r2SCAN run on wurtzite AlN in P63mc, no. 186, S–S defect pair (S_N–S_N), q = 0 finished: q_Bader(N) for one atom 4.5 Å from the defect center = -2.38 e, q_Bader(N) for one atom 5.1 Å from the defect center = -2.42 e, q_Bader(Al) for one atom 6.0 Å from the defect center = 2.40 e